{"formula": "TiNiCo5", "sg": "#123", "xc": "PET-OMat-S (machine-learned potential)", "bulk modulus K [GPa]": 160}
{"formula": "inverse Heusler Fe2CoGe", "xc": "PET-OMat-S (machine-learned potential)", "bulk modulus K [GPa]": 199}
{"formula": "YNi3Au2", "sg": "#191", "xc": "PBEsol", "bulk modulus K [GPa]": 159}
{"formula": "TiVC", "sg": "#31", "xc": "PET-OMAD-S (machine-learned potential)", "bulk modulus K [GPa]": 185}
{"formula": "InSbSeTe2", "sg": "#12", "xc": "PET-MAD-S 1.6+D3(BJ) (machine-learned potential)", "bulk modulus K [GPa]": 32}
{"formula": "Ca3Sr3As4P2", "sg": "#189", "xc": "PBEsol", "bulk modulus K [GPa]": 48}
{"formula": "ordered Sr0.8Ca0.2Te", "sg": "#139", "xc": "PBEsol", "bulk modulus K [GPa]": 36}
{"formula": "Sn4Pb2SiC", "sg": "#82", "xc": "SevenNet-l3i5 (machine-learned potential)", "bulk modulus K [GPa]": 42}
{"formula": "Ba2SnPb3O6", "sg": "#1", "xc": "PBEsol", "bulk modulus K [GPa]": 37}
{"formula": "CaCu2SeS", "sg": "#12", "xc": "PBEsol", "bulk modulus K [GPa]": 80}
{"formula": "WVC2", "sg": "#157", "xc": "PBEsol", "bulk modulus K [GPa]": 300}
{"formula": "CdSnSe", "sg": "#156", "xc": "PBEsol", "bulk modulus K [GPa]": 49}
{"formula": "Sr2OIBr", "sg": "Ima2", "xc": "SevenNet-l3i5+D3(BJ) (machine-learned potential)", "bulk modulus K [GPa]": 29}
{"formula": "Ti3GaN4", "sg": "#221", "xc": "r2SCAN", "bulk modulus K [GPa]": 265}
{"formula": "Y2AgAu3In2", "sg": "#115", "xc": "PET-MAD-S 1.6 (machine-learned potential)", "bulk modulus K [GPa]": 78}
{"formula": "FeMo3Al2", "sg": "#156", "xc": "EAM (force field)", "remark": "not the ground state", "bulk modulus K [GPa]": 121}